Calculated properties

r2SCAN+U+rVV10 run on Fr2MoCl6 (Fm-3m) finished: electron effective mass m* = 11.00 m_e
r2SCAN+rVV10 run on SrYMnSe4 (P2_1/m, monoclinic) finished: electron effective mass m* = 0.30 m_e
r2SCAN+rVV10 run on Cs3Sm2BiTe6 (C2/m) finished: electron effective mass m* = 0.72 m_e
r2SCAN+rVV10 run on C7H12O6 (P21) finished: electron effective mass m* = 8.30 m_e
r²SCAN run on LiYAsH (P4/nmm, tetragonal) finished: electron effective mass m* = 0.29 m_e
r2SCAN+rVV10 run on CsRe3Se4Br2 (P2_1/c, monoclinic) finished: electron effective mass m* = 1.20 m_e
r2SCAN+U+rVV10 run on Fe2TcCl8 (C2/m, monoclinic) finished: electron effective mass m* = 22.00 m_e
r²SCAN run on TlUO3F (P2_1/m, monoclinic) finished: electron effective mass m* = 25.00 m_e
r²SCAN run on Y4Cu7O16 (P-1, triclinic) finished: electron effective mass m* = 9.50 m_e
r²SCAN run on AgZn2AlS4 (I-42m, tetragonal) finished: electron effective mass m* = 0.23 m_e
r2SCAN+rVV10 run on RbCu2I3 (Cmcm, orthorhombic) finished: electron effective mass m* = 0.28 m_e
r²SCAN run on Li2RhF6 (P42/mnm) finished: electron effective mass m* = 12.00 m_e
r²SCAN run on Ba8ZrTi7O24 (I4mm) finished: electron effective mass m* = 0.75 m_e
r²SCAN run on Ca2GeAs2 (P2_1/c, monoclinic) finished: electron effective mass m* = 0.48 m_e
r2SCAN+rVV10 run on BaLaBi2S6 (P2_1/c, monoclinic) finished: electron effective mass m* = 0.58 m_e
r²SCAN run on GaCrSe3 (Pnma, orthorhombic) finished: electron effective mass m* = 3.20 m_e
r²SCAN run on Bi10O12(SeO4)3 (C2) finished: electron effective mass m* = 0.86 m_e
r2SCAN+rVV10 run on RbNdSnBr6 (P312) finished: electron effective mass m* = 3.90 m_e
r2SCAN+rVV10 run on TlPmGeBr6 (P312) finished: electron effective mass m* = 1.30 m_e
r²SCAN run on BiO2 (Pmc21) finished: electron effective mass m* = 1.30 m_e
r2SCAN+rVV10 run on hexagonal K3Bi (P6_3/mmc, hexagonal) finished: electron effective mass m* = 0.12 m_e
r2SCAN+rVV10 run on K2TcI4Br2 (C2/m, monoclinic) finished: electron effective mass m* = 2.30 m_e
r²SCAN run on Sr2CuO2(CO3) (I4/m, tetragonal) finished: electron effective mass m* = 1.10 m_e
r²SCAN run on Ac6TcO12 (R-3, rhombohedral) finished: electron effective mass m* = 16.00 m_e